Simulation summary

compound & space group & case & theory & remark & root-mean-square displacement of the atoms from their lattice sites [Å] & largest principal strain against the perfect crystal at equal volume (in any cell, uncertain by up to 2 points) [%] \\
\hline
hexagonal IrAl$_{3}$ & P6$_{3}$/mmc & disorder due to antisite defects, chemical long-range order 0.00 on a scale from 0 for random to 1 for ordered & PBEsol & the perfect host distorts too; the lattice partly rebuilt itself on relaxing; a cell changed shape, which a film might not allow; not fully relaxed & 1.06 & 3.9 \\